{"compound": "Au₄Ag₂ZnCd", "space_group": "I4/mmm", "method": "HSE06", "remark": "doubtful: the cell and its end members may not have kept one structure", "enthalpy of mixing ΔH_mix from the P4/mmm end members Au₂AgZn and Au₂AgCd [meV/atom]": 16.88}